With DFT (r2SCAN), we obtain for an In atom (bonded to 5 O and 1 H; to 5 O without the defect; 1.79 Å from the defect) at interstitial H (charge -1; as H on metal; nearest metals Ga at 1.7 Å, In at 1.8 Å, Zn at 2.7 Å, In at 3.2 Å and In at 3.3 Å) in a-InGaZnO (In:Ga:Zn = 3:1:1) (remark: such values missed their lab check, which had only other elements; a learned potential made the glass; usually not the lowest form at this charge) a ¹¹⁵In quadrupolar coupling constant C_Q of -266 MHz and an asymmetry parameter η of the electric field gradient tensor of 0.81. Calculations on gaseous CoCl2(tmeda)⁺ (quintet, cation of: dichloro(tetramethylethylenediamine)cobalt) with ωB97M-V//ωB97X-D3(BJ) yield an E(triplet) − E(quintet) of 0.36 eV. Calculations on adsorbed HfNBr<sub>2</sub> on Hf/N-terminated HfN(100) with RPBE//rev-vdW-DF2 (remark: the same calculation in rev-vdW-DF2 missed its lab check; the program warned about an electronic state) yield a formation energy taking Hf(s), HBr(g), NH<sub>3</sub>(g) and H<sub>2</sub>(g) as the reference states of -4.38 eV. With r2SCAN-D4//ωB97X-D3(BJ), we obtain for electron-impact cracking of GeCl<sub>3</sub>(OSiH<sub>3</sub>) gas to GeCl<sub>2</sub>(OSiH<sub>3</sub>)⁺ + Cl + 2e⁻ (remark: not checked against measurements) a thermochemical onset at 0 K of 12.00 eV. Calculations on a W vacancy in a stack of amorphous HfO2 between W(110) electrodes with 6.2 more O per nm² (outermost electrode layer at interface 1, site coordinated by 2 O + 6 W, 8.8×10¹³ cm⁻²) with LAK (remark: one site in one model; includes a wider rearrangement of the stack; only its sign was checked against measurements) yield a shift in electron barrier height (positive if the EWF increases) of -0.07 eV. With optB88-vdW//rev-vdW-DF2, we obtain for the dissociation of adsorbed CHCHCCCH<sub>2</sub>CHC into adsorbed CCHCH<sub>2</sub>CCCHC and H on Ir(111) (remark: the same calculation in rev-vdW-DF2 missed its lab check) a barrier height from the adsorbed reactant to the transition state of 0.91 eV. Calculations on a (110) slab of Pt [Fm-3m] (15.3 Å slab model cleaved across an interlayer gap of 1.39 Å, relaxed with (1×1) periodicity, Pt atom nearest the vacuum) with DFT (r2SCAN) (remark: a lower, probably false magnetic state was set aside) yield an outward displacement from the ideal bulk position of -0.14 Å, an in-plane displacement from the bulk position of 0.00 Å, a q<sub>Bader</sub> of -0.03 e and a minimum Pt-Pt distance of 2.677 Å. With PBEsol on r2SCAN+rVV10 geometries, we obtain for a Wulff-shaped particle of θ (C2/m) Al2O3 (with water at a chemical potential of -1.5 eV from a free molecule's energy at 0 K, from bulk and surface energies alone) (remark: the same calculation in r2SCAN+rVV10 missed its lab check) an equivalent sphere diameter below which it is more stable than the α (corundum, R-3c) phase (at that phase's density) of 2.1 nm. With rev-vdW-DF2, we obtain for Al(CH2CHCH2) adsorbed on Al/Co-terminated CoAl(110) (remark: this method missed its lab check) an E<sub>form</sub> (ref. Al(s), CH<sub>4</sub>(g), H<sub>2</sub>(g)) of 1.24 eV. With r2SCAN+rVV10, we obtain for the reaction Y-O + HF → Y-F + H-O of one molecule with one Y-O bond in a-Y<sub>2</sub>O<sub>3</sub> (for a single typical 2.21 Å bond, target Y 6-fold coordinated by O, leaving O 4-fold by Y at 94°, 106° and 132° to the bond) (remark: a learned potential made the glass; other bonds change too; the molecule falls apart with no barrier; the attacked bond doesn't fully break) a zero-point contribution to the energy of reaction (referenced to the isolated molecule and pristine glass) of 0.10 eV. Calculations on wurtzite Al0.67Sc0.33N with Mg on 8.33% of the cation sites and Ti on 8.33% of the cation sites (stress-free, one quasi-random Al24Sc16Ti4Mg4N48 cell, uniform polarization reversal through the layered hexagonal structure) with HSE06 on r2SCAN+rVV10 geometries yield a calculated bandgap energy (at the transition state) of 2.20 eV. Calculations on a freestanding 2.37 nm (100) film of Mo [Im-3m] (15-layer slab at 300 K, current in the [001] direction, from site projections within atomic spheres) with DFT (r2SCAN) yield a layer-resolved ballistic conductance fraction (layer 7 from the top) of 6.0 % and a layer-resolved ballistic conductance fraction (layer 8 from the top) of 4.9 %.